Relaxed structures from a DFT study of NiCl adsorbed on Si-terminated NiSi2(111) precovered with 7.8 H per nm²

They can include metastable forms and reference structures, such as a clean host or a free molecule. Learned potentials proposed many of the starting structures, and made any amorphous part.

A slab (ClH9Ni37Si72), relaxed in rev-vdW-DF2 with the first 54 atoms held:
119
Lattice="11.5344 0 0 -5.7672 9.9891 0 0 0 27.5" pbc="T T F"
Si 0 2.22 6
Si 3.845 2.22 6
Si 7.69 2.22 6
Si -1.922 5.55 6
Si 1.922 5.55 6
Si 5.767 5.55 6
Si -3.845 8.879 6
Si 0 8.879 6
Si 3.845 8.879 6
Ni 1.922 1.11 6.785
Ni 5.767 1.11 6.785
Ni 9.612 1.11 6.785
Ni 0 4.44 6.785
Ni 3.845 4.44 6.785
Ni 7.69 4.44 6.785
Ni -1.922 7.769 6.785
Ni 1.922 7.769 6.785
Ni 5.767 7.769 6.785
Si 0 0 7.57
Si 3.845 0 7.57
Si 7.69 0 7.57
Si -1.922 3.33 7.57
Si 1.922 3.33 7.57
Si 5.767 3.33 7.57
Si -3.845 6.659 7.57
Si 0 6.659 7.57
Si 3.845 6.659 7.57
Si 1.922 1.11 9.139
Si 5.767 1.11 9.139
Si 9.612 1.11 9.139
Si 0 4.44 9.139
Si 3.845 4.44 9.139
Si 7.69 4.44 9.139
Si -1.922 7.769 9.139
Si 1.922 7.769 9.139
Si 5.767 7.769 9.139
Ni 0 0 9.924
Ni 3.845 0 9.924
Ni 7.69 0 9.924
Ni -1.922 3.33 9.924
Ni 1.922 3.33 9.924
Ni 5.767 3.33 9.924
Ni -3.845 6.659 9.924
Ni 0 6.659 9.924
Ni 3.845 6.659 9.924
Si 0 2.22 10.709
Si 3.845 2.22 10.709
Si 7.69 2.22 10.709
Si -1.922 5.55 10.709
Si 1.922 5.55 10.709
Si 5.767 5.55 10.709
Si -3.845 8.879 10.709
Si 0 8.879 10.709
Si 3.845 8.879 10.709
Si -1.909 3.322 12.28
Si 1.953 3.32 12.28
Si 5.789 3.309 12.299
Si 0.024 6.649 12.295
Si 3.863 6.649 12.298
Si -3.816 6.651 12.299
Si -5.744 9.967 12.28
Si -1.898 9.975 12.296
Si 1.943 9.974 12.295
Ni 0.021 2.208 12.96
Ni 5.793 5.534 13.041
Ni 0.023 8.866 13.038
Ni 3.857 2.198 13.054
Ni 7.726 2.196 13.053
Ni -1.884 5.53 13.053
Ni 1.934 5.529 13.052
Ni -3.82 8.88 13.054
Ni 3.868 8.88 13.052
Si 5.792 1.095 13.792
Si 3.863 4.422 13.775
Si 7.724 4.42 13.778
Si -1.897 7.755 13.792
Si 1.945 7.756 13.791
Si 5.792 7.762 13.776
Si 1.944 1.098 13.855
Si 9.642 1.097 13.859
Si 0.026 4.42 13.859
Si 0.039 2.197 15.225
Si 3.862 2.194 15.535
Si 7.759 2.196 15.534
Si -1.866 5.501 15.534
Si 1.954 5.5 15.532
Si 5.812 5.524 15.501
Si -3.814 8.878 15.535
Si 0.046 8.853 15.508
Si 3.904 8.877 15.532
Ni 5.811 1.083 16.028
Ni 3.896 4.418 16.006
Ni 7.727 4.418 16.01
Ni -1.877 7.745 16.028
Ni 1.967 7.744 16.027
Ni 5.812 7.737 16.007
Ni 1.953 1.093 16.129
Ni 9.665 1.092 16.133
Ni 0.042 4.404 16.132
Si 5.811 3.301 16.86
Si -3.798 6.637 16.86
Si 0.045 6.649 16.92
Si 3.884 6.637 16.86
Si -1.869 9.958 16.918
Si 1.954 9.956 16.92
Si 2.017 3.339 17.123
Si 9.602 3.336 17.128
Si 5.807 9.903 17.123
Ni 0.043 2.196 17.413
H 5.798 3.339 18.361
H 3.913 6.62 18.362
H 7.697 6.629 18.362
H 0.032 6.692 18.421
H -1.848 9.946 18.42
H 1.91 9.945 18.421
H 2.562 3.657 18.488
H 9.054 3.653 18.492
H 5.805 9.273 18.488
Cl 0.045 2.193 19.587

A slab (ClH9Ni37Si72), relaxed in rev-vdW-DF2 with the first 54 atoms held:
119
Lattice="11.5344 0 0 -5.7672 9.9891 0 0 0 27.5" pbc="T T F"
Si 0 2.22 6
Si 3.845 2.22 6
Si 7.69 2.22 6
Si -1.922 5.55 6
Si 1.922 5.55 6
Si 5.767 5.55 6
Si -3.845 8.879 6
Si 0 8.879 6
Si 3.845 8.879 6
Ni 1.922 1.11 6.785
Ni 5.767 1.11 6.785
Ni 9.612 1.11 6.785
Ni 0 4.44 6.785
Ni 3.845 4.44 6.785
Ni 7.69 4.44 6.785
Ni -1.922 7.769 6.785
Ni 1.922 7.769 6.785
Ni 5.767 7.769 6.785
Si 0 0 7.57
Si 3.845 0 7.57
Si 7.69 0 7.57
Si -1.922 3.33 7.57
Si 1.922 3.33 7.57
Si 5.767 3.33 7.57
Si -3.845 6.659 7.57
Si 0 6.659 7.57
Si 3.845 6.659 7.57
Si 1.922 1.11 9.139
Si 5.767 1.11 9.139
Si 9.612 1.11 9.139
Si 0 4.44 9.139
Si 3.845 4.44 9.139
Si 7.69 4.44 9.139
Si -1.922 7.769 9.139
Si 1.922 7.769 9.139
Si 5.767 7.769 9.139
Ni 0 0 9.924
Ni 3.845 0 9.924
Ni 7.69 0 9.924
Ni -1.922 3.33 9.924
Ni 1.922 3.33 9.924
Ni 5.767 3.33 9.924
Ni -3.845 6.659 9.924
Ni 0 6.659 9.924
Ni 3.845 6.659 9.924
Si 0 2.22 10.709
Si 3.845 2.22 10.709
Si 7.69 2.22 10.709
Si -1.922 5.55 10.709
Si 1.922 5.55 10.709
Si 5.767 5.55 10.709
Si -3.845 8.879 10.709
Si 0 8.879 10.709
Si 3.845 8.879 10.709
Si -1.893 3.317 12.289
Si 1.954 3.305 12.271
Si 5.8 3.316 12.285
Si -3.812 6.641 12.301
Si 0.008 6.643 12.288
Si 3.886 6.649 12.277
Si -5.734 9.975 12.301
Si -1.884 9.974 12.3
Si 1.955 9.979 12.297
Ni 1.954 5.533 12.935
Ni 0.031 2.22 13.043
Ni 3.881 2.217 13.035
Ni 7.72 2.218 13.041
Ni -1.905 5.511 13.095
Ni 5.798 5.521 13.056
Ni -3.805 8.863 13.059
Ni 0.051 8.861 13.066
Ni 3.868 8.86 13.063
Si 1.958 1.111 13.802
Si 5.798 1.103 13.79
Si 9.646 1.104 13.774
Si 3.877 4.423 13.85
Si -1.877 7.748 13.792
Si 5.797 7.748 13.781
Si 0.043 4.428 13.854
Si 7.708 4.416 13.882
Si 1.96 7.738 13.862
Si 1.981 5.512 15.183
Si 0.081 2.215 15.502
Si 3.912 2.216 15.478
Si 7.762 2.173 15.462
Si 5.802 5.548 15.477
Si 0.079 8.83 15.541
Si 3.907 8.825 15.536
Si -3.763 8.895 15.515
Si -1.856 5.517 15.551
Ni 2 1.135 16.049
Ni 5.848 1.093 16.032
Ni 9.682 1.082 16.012
Ni -1.854 7.745 16.032
Ni 5.852 7.755 16.02
Ni 0.069 4.424 16.131
Ni 3.932 4.426 16.135
Ni 1.993 7.72 16.142
Ni 7.71 4.381 16.181
Si -1.823 3.275 16.913
Si -3.776 6.669 16.868
Si -5.695 9.987 16.87
Si -1.85 9.988 16.881
Si 1.996 9.965 16.896
Si 5.774 3.256 16.995
Si 0.025 6.654 17.117
Si 3.958 6.654 17.103
Si 1.997 3.225 17.169
Ni 1.995 5.497 17.316
H 7.318 4.184 17.643
H 7.77 0.077 18.395
H -1.837 3.239 18.414
H -3.779 6.712 18.369
H -5.724 9.948 18.371
H -1.842 9.935 18.383
H 5.59 3.103 18.48
H -0.511 6.945 18.501
H 4.53 6.944 18.473
Cl 2.001 2.725 19.234

A slab (ClH9Ni37Si72), relaxed in rev-vdW-DF2 with the first 54 atoms held:
119
Lattice="11.5344 0 0 -5.7672 9.9891 0 0 0 27.5" pbc="T T F"
Si 0 2.22 6
Si 3.845 2.22 6
Si 7.69 2.22 6
Si -1.922 5.55 6
Si 1.922 5.55 6
Si 5.767 5.55 6
Si -3.845 8.879 6
Si 0 8.879 6
Si 3.845 8.879 6
Ni 1.922 1.11 6.785
Ni 5.767 1.11 6.785
Ni 9.612 1.11 6.785
Ni 0 4.44 6.785
Ni 3.845 4.44 6.785
Ni 7.69 4.44 6.785
Ni -1.922 7.769 6.785
Ni 1.922 7.769 6.785
Ni 5.767 7.769 6.785
Si 0 0 7.57
Si 3.845 0 7.57
Si 7.69 0 7.57
Si -1.922 3.33 7.57
Si 1.922 3.33 7.57
Si 5.767 3.33 7.57
Si -3.845 6.659 7.57
Si 0 6.659 7.57
Si 3.845 6.659 7.57
Si 1.922 1.11 9.139
Si 5.767 1.11 9.139
Si 9.612 1.11 9.139
Si 0 4.44 9.139
Si 3.845 4.44 9.139
Si 7.69 4.44 9.139
Si -1.922 7.769 9.139
Si 1.922 7.769 9.139
Si 5.767 7.769 9.139
Ni 0 0 9.924
Ni 3.845 0 9.924
Ni 7.69 0 9.924
Ni -1.922 3.33 9.924
Ni 1.922 3.33 9.924
Ni 5.767 3.33 9.924
Ni -3.845 6.659 9.924
Ni 0 6.659 9.924
Ni 3.845 6.659 9.924
Si 0 2.22 10.709
Si 3.845 2.22 10.709
Si 7.69 2.22 10.709
Si -1.922 5.55 10.709
Si 1.922 5.55 10.709
Si 5.767 5.55 10.709
Si -3.845 8.879 10.709
Si 0 8.879 10.709
Si 3.845 8.879 10.709
Si 1.95 3.297 12.275
Si 5.797 3.313 12.288
Si 9.619 3.301 12.304
Si -3.815 6.638 12.3
Si 0.015 6.647 12.278
Si 3.881 6.646 12.274
Si -5.74 9.973 12.3
Si -1.888 9.976 12.296
Si 1.948 9.971 12.293
Ni 1.948 5.529 12.933
Ni 0.023 2.212 13.049
Ni 3.887 2.212 13.038
Ni 7.684 2.18 13.082
Ni -1.884 5.523 13.064
Ni 5.787 5.528 13.057
Ni -3.81 8.863 13.051
Ni 0.044 8.863 13.061
Ni 3.862 8.855 13.059
Si 1.958 1.106 13.808
Si 9.637 1.091 13.782
Si 3.871 4.422 13.844
Si 7.714 4.416 13.781
Si -1.881 7.749 13.794
Si 1.953 7.732 13.848
Si 5.789 7.749 13.785
Si 5.77 1.077 13.89
Si 0.038 4.422 13.86
Si 1.972 5.503 15.18
Si 0.063 2.204 15.521
Si 3.886 2.225 15.457
Si 7.723 2.169 15.534
Si -1.846 5.527 15.538
Si 5.808 5.532 15.518
Si 0.066 8.807 15.493
Si 3.9 8.815 15.524
Si -3.791 8.87 15.488
Ni 9.666 1.07 16.019
Ni 7.746 4.399 16.017
Ni 5.833 7.746 16.027
Ni -1.862 7.759 16.04
Ni 2.003 1.12 16.059
Ni 0.062 4.412 16.141
Ni 3.899 4.413 16.124
Ni 1.974 7.715 16.123
Ni 5.777 1.052 16.191
Si -1.871 3.291 16.891
Si 5.827 3.34 16.918
Si -3.788 6.625 16.862
Si 2.015 9.937 16.913
Si -5.703 9.974 16.872
Si -1.943 9.936 16.976
Si 0.012 6.639 17.114
Si 3.956 6.649 17.111
Si 1.973 3.227 17.174
Ni 1.986 5.501 17.313
H 5.339 0.839 17.644
H 9.582 3.249 18.391
H 5.88 3.356 18.418
H -3.793 6.606 18.365
H -2.165 9.721 18.448
H -5.729 9.952 18.373
H 2.043 9.973 18.414
H 4.456 6.937 18.509
H -0.517 6.969 18.493
Cl 1.987 2.687 19.23

A slab (ClH9Ni37Si72), relaxed in rev-vdW-DF2 with the first 54 atoms held:
119
Lattice="11.5344 0 0 -5.7672 9.9891 0 0 0 27.5" pbc="T T F"
Si 0 2.22 6
Si 3.845 2.22 6
Si 7.69 2.22 6
Si -1.922 5.55 6
Si 1.922 5.55 6
Si 5.767 5.55 6
Si -3.845 8.879 6
Si 0 8.879 6
Si 3.845 8.879 6
Ni 1.922 1.11 6.785
Ni 5.767 1.11 6.785
Ni 9.612 1.11 6.785
Ni 0 4.44 6.785
Ni 3.845 4.44 6.785
Ni 7.69 4.44 6.785
Ni -1.922 7.769 6.785
Ni 1.922 7.769 6.785
Ni 5.767 7.769 6.785
Si 0 0 7.57
Si 3.845 0 7.57
Si 7.69 0 7.57
Si -1.922 3.33 7.57
Si 1.922 3.33 7.57
Si 5.767 3.33 7.57
Si -3.845 6.659 7.57
Si 0 6.659 7.57
Si 3.845 6.659 7.57
Si 1.922 1.11 9.139
Si 5.767 1.11 9.139
Si 9.612 1.11 9.139
Si 0 4.44 9.139
Si 3.845 4.44 9.139
Si 7.69 4.44 9.139
Si -1.922 7.769 9.139
Si 1.922 7.769 9.139
Si 5.767 7.769 9.139
Ni 0 0 9.924
Ni 3.845 0 9.924
Ni 7.69 0 9.924
Ni -1.922 3.33 9.924
Ni 1.922 3.33 9.924
Ni 5.767 3.33 9.924
Ni -3.845 6.659 9.924
Ni 0 6.659 9.924
Ni 3.845 6.659 9.924
Si 0 2.22 10.709
Si 3.845 2.22 10.709
Si 7.69 2.22 10.709
Si -1.922 5.55 10.709
Si 1.922 5.55 10.709
Si 5.767 5.55 10.709
Si -3.845 8.879 10.709
Si 0 8.879 10.709
Si 3.845 8.879 10.709
Si -1.905 3.315 12.28
Si 1.956 3.315 12.267
Si 5.793 3.302 12.293
Si -3.827 6.635 12.296
Si 0.024 6.642 12.284
Si 3.866 6.648 12.294
Si -5.724 9.955 12.292
Si -1.893 9.968 12.287
Si 1.947 9.965 12.296
Ni 0.028 2.205 12.97
Ni 3.86 2.196 13.034
Ni -1.889 5.534 13.044
Ni 1.941 5.524 13.031
Ni 0.019 8.852 13.042
Ni 7.73 2.185 13.06
Ni 5.776 5.518 13.062
Ni -3.785 8.847 13.086
Ni 3.874 8.877 13.063
Si 1.952 1.086 13.825
Si 5.788 1.091 13.779
Si 0.027 4.421 13.83
Si 3.855 4.408 13.84
Si 7.72 4.413 13.766
Si 1.947 7.745 13.789
Si 5.795 7.749 13.774
Si 9.654 1.097 13.869
Si -1.872 7.733 13.88
Si 0.06 2.196 15.247
Si 1.948 5.512 15.448
Si 3.878 2.176 15.459
Si 7.777 2.199 15.541
Si -1.892 5.48 15.463
Si 5.759 5.492 15.516
Si -3.787 8.836 15.538
Si 0.079 8.861 15.469
Si 3.923 8.881 15.549
Ni 5.825 1.083 16.016
Ni 7.703 4.422 15.995
Ni 1.974 7.744 16.032
Ni 5.818 7.713 16.004
Ni 1.961 1.065 16.089
Ni 9.697 1.106 16.147
Ni 0.017 4.425 16.099
Ni 3.839 4.381 16.113
Ni -1.811 7.711 16.179
Si 3.909 0.009 16.903
Si 5.807 3.285 16.888
Si 3.878 6.633 16.894
Si 7.707 6.609 16.857
Si 1.974 9.966 16.913
Si 2.016 3.334 16.994
Si 0.129 6.603 16.989
Si -1.898 3.349 17.095
Si -5.693 9.923 17.089
Ni 0.116 2.239 17.469
H -1.435 7.45 17.639
H 3.913 0.029 18.404
H 5.898 3.312 18.387
H 9.082 3.743 18.437
H 7.657 6.595 18.356
H 3.967 6.703 18.392
H 5.872 9.266 18.441
H 1.883 9.92 18.411
H 0.38 6.502 18.469
Cl -0.108 2.122 19.63

A slab (H9Ni36Si72), relaxed in rev-vdW-DF2 with the first 54 atoms held:
117
Lattice="11.5344 0 0 -5.7672 9.9891 0 0 0 27.5" pbc="T T F"
Si 0 2.22 6
Si 3.845 2.22 6
Si 7.69 2.22 6
Si -1.922 5.55 6
Si 1.922 5.55 6
Si 5.767 5.55 6
Si -3.845 8.879 6
Si 0 8.879 6
Si 3.845 8.879 6
Ni 1.922 1.11 6.785
Ni 5.767 1.11 6.785
Ni 9.612 1.11 6.785
Ni 0 4.44 6.785
Ni 3.845 4.44 6.785
Ni 7.69 4.44 6.785
Ni -1.922 7.769 6.785
Ni 1.922 7.769 6.785
Ni 5.767 7.769 6.785
Si 0 0 7.57
Si 3.845 0 7.57
Si 7.69 0 7.57
Si -1.922 3.33 7.57
Si 1.922 3.33 7.57
Si 5.767 3.33 7.57
Si -3.845 6.659 7.57
Si 0 6.659 7.57
Si 3.845 6.659 7.57
Si 1.922 1.11 9.139
Si 5.767 1.11 9.139
Si 9.612 1.11 9.139
Si 0 4.44 9.139
Si 3.845 4.44 9.139
Si 7.69 4.44 9.139
Si -1.922 7.769 9.139
Si 1.922 7.769 9.139
Si 5.767 7.769 9.139
Ni 0 0 9.924
Ni 3.845 0 9.924
Ni 7.69 0 9.924
Ni -1.922 3.33 9.924
Ni 1.922 3.33 9.924
Ni 5.767 3.33 9.924
Ni -3.845 6.659 9.924
Ni 0 6.659 9.924
Ni 3.845 6.659 9.924
Si 0 2.22 10.709
Si 3.845 2.22 10.709
Si 7.69 2.22 10.709
Si -1.922 5.55 10.709
Si 1.922 5.55 10.709
Si 5.767 5.55 10.709
Si -3.845 8.879 10.709
Si 0 8.879 10.709
Si 3.845 8.879 10.709
Si -1.896 3.314 12.293
Si 1.948 3.314 12.293
Si 5.793 3.314 12.292
Si -3.819 6.645 12.292
Si 0.026 6.645 12.293
Si 3.87 6.645 12.292
Si -5.741 9.975 12.293
Si -1.897 9.974 12.292
Si 1.948 9.974 12.293
Ni 0.028 2.204 13.039
Ni 3.872 2.203 13.037
Ni 7.718 2.203 13.037
Ni -1.894 5.534 13.037
Ni 1.95 5.533 13.037
Ni 5.795 5.533 13.035
Ni -3.817 8.864 13.037
Ni 0.028 8.863 13.036
Ni 3.872 8.864 13.037
Si 1.951 1.093 13.791
Si 5.797 1.092 13.789
Si 9.642 1.093 13.791
Si 0.03 4.422 13.791
Si 3.874 4.422 13.786
Si 7.72 4.422 13.787
Si -1.892 7.753 13.789
Si 1.951 7.753 13.789
Si 5.797 7.753 13.787
Si 0.045 2.194 15.508
Si 3.889 2.194 15.503
Si 7.735 2.193 15.503
Si -1.877 5.524 15.503
Si 1.967 5.524 15.502
Si 5.812 5.524 15.5
Si -3.8 8.854 15.503
Si 0.045 8.853 15.504
Si 3.889 8.854 15.502
Ni 1.967 1.085 16.033
Ni 5.812 1.084 16.029
Ni 9.657 1.084 16.033
Ni 0.045 4.414 16.032
Ni 3.89 4.414 16.026
Ni 7.734 4.414 16.027
Ni -1.877 7.744 16.029
Ni 1.967 7.744 16.03
Ni 5.812 7.744 16.027
Si -1.878 3.305 16.895
Si 1.97 3.305 16.895
Si 5.812 3.304 16.891
Si -3.8 6.634 16.891
Si 0.045 6.633 16.894
Si 3.89 6.634 16.891
Si -5.722 9.961 16.895
Si -1.877 9.963 16.894
Si 1.968 9.963 16.894
H -1.897 3.316 18.398
H 1.962 3.316 18.399
H 5.799 3.31 18.394
H -3.812 6.642 18.394
H 0.03 6.641 18.398
H 3.875 6.642 18.395
H -5.734 9.963 18.399
H -1.892 9.971 18.397
H 1.953 9.972 18.397
